DFT results

CoIn2 (Fddd), (011) slab by PET-MAD → adsorption energy of whole CO2 by a learned potential, which relaxed the structures -0.43 eV